With r²SCAN, we obtain for an O atom (bonded to 1 In and 2 Zn; 3.77 Å from the defect) at an O vacancy (charge 0; the missing O was bonded to 1 In and 2 Ga; nearest metals Ga at 1.5 Å, Ga at 1.7 Å, In at 2.4 Å, In at 3.2 Å and Ga at 3.6 Å) in amorphous InGaZnO4 (cooled at 3 K/ps) (remark: not checked against measurements; a learned potential made the glass; with the core hole its sign may differ) an initial-state O 1s core-level binding energy shift relative to the O average in the defect-free film of -0.45 eV and an initial-state O 1s core-level shift (CLS) from the same atom's binding energy in the pristine structure of -0.18 eV.

Calculations on SiCl3OCH(CH3)2(ads) → CH3CH(CH3)O(ads) + SiCl3(ads) on C54-phase TiSi2(111) with Si termination with RPBE//rev-vdW-DF2 (remark: only an estimate, as no saddle converged) yield a transition-state energy relative to the gas-phase reactant of 2.24 eV.

Calculations on an In atom (bonded to 6 O; 3.40 Å from the defect) at an O vacancy holding one H (charge +1; as H on metal; the missing O was bonded to 2 In, 1 Ga and 1 Zn; nearest metals Ga at 1.9 Å, In at 2.4 Å, In at 2.5 Å, Zn at 2.6 Å and In at 3.4 Å) in amorphous In-Ga-Zn-O (In:Ga:Zn = 3:1:1) with r²SCAN (remark: such values missed their lab check, which had only other elements; a learned potential made the glass) yield a ¹¹⁵In quadrupolar coupling constant C_Q of -251 MHz and a quadrupolar asymmetry of 0.65.

Calculations on F_O-V_O in alpha-quartz SiO2 (P3221) (charge 0, spin 1/2, about C1 symmetry, nucleus: Si with 2 O at 1.65 Å and 1 Si at 2.40 Å, part of the defect and with the most spin) with DD-PBE0 on HSE06 geometries (remark: the isotropic part lacks core polarization) yield an isotropic HFCC of ²⁹Si of -632 MHz and an A_dip(²⁹Si) (A∥ = A_iso + 2A_dip) of -69.5 MHz.

Calculations on interstitial H next to interstitial H in monoclinic HfO2 (P21/c) (net spin 1 μB at charge -1 and 0 μB at charge -2, in a metastable form at charge -2) with DD-r2SCAN (remark: one charge is never the lowest (negative U); the pair isn't bound at some charges; such values missed their lab check) yield a Franck–Condon energy E_FC in final charge state -1, from the ground-state geometry of initial charge state -2 of 2.61 eV and a Franck–Condon energy E_FC in final charge state -2, from the ground-state geometry of initial charge state -1 of 2.33 eV.

With r²SCAN, we obtain for self-trapped holes (a peroxide at charge +2) in amorphous In-Ga oxide (In:Ga = 1:2) (on atoms within a few Å of an O site at the top of the valence band, originally bonded to Ga at 1.80 Å, In at 2.13 Å, In at 2.20 Å) (remark: a learned potential made the glass; not checked against measurements, and a related check on crystals missed; one site in one model) a transition level ε(0/2+) measured down from the CBM of 1.48 eV and a transition level ε(0/2+) measured from the VBM of 0.29 eV.

With ωB97M-V//ωB97X-D3(BJ), we obtain for gaseous Al(NH2)2 (name: diamidoaluminium) an RMS radius of the orbital vacated by vertical ionization of 1.7 Å.

As measured, HfN (Fm-3m) has a = 4.52 Å (fcc). With r²SCAN, we obtain for the hafnium nitride HfN (Fm-3m) an a of 4.522 Å.